DFT results

[PBEsol on HSE06 geometries] Si3N4 on the polar faces of Al0.25Ga0.75N, model's only N atom bonded to two Al, one Ga and one H in the Al0.25Ga0.75N in a stack (remark: atoms' shifts narrowly missed their lab check; one small model of the interface): initial-state N 1s binding-energy shift (relative to the mean line inside the Al0.25Ga0.75N) = 0.21 eV
[PBEsol on HSE06 geometries] Al2O3 film on the Al0.25Ga0.75N(0001) substrate, model's only N atom bonded to three Al and one H in the Al0.25Ga0.75N in a stack (remark: atoms' shifts narrowly missed their lab check; one small model of the interface; the glass has partly ordered): initial-state N 1s binding-energy shift (relative to the mean line inside the Al0.25Ga0.75N) = -0.24 eV
[PBEsol on HSE06 geometries] SiO2/Al0.25Ga0.75N stack with interfaces on the polar Al0.25Ga0.75N faces, model's only N atom bonded to two Al, one Ga and one Si in the Al0.25Ga0.75N in a stack (remark: atoms' shifts narrowly missed their lab check; one small model of the interface): initial-state N 1s binding-energy shift (relative to the mean line inside the Al0.25Ga0.75N) = -0.38 eV
[PBEsol on HSE06 geometries] Si3N4 on (111)-oriented Si, model's only N atom bonded to two Si in the amorphous Si3N4 in a stack (remark: atoms' shifts narrowly missed their lab check; one small model of the interface): N 1s binding energy shift in the initial-state approximation, relative to the average binding energy in the interior of the amorphous Si3N4 = -1.80 eV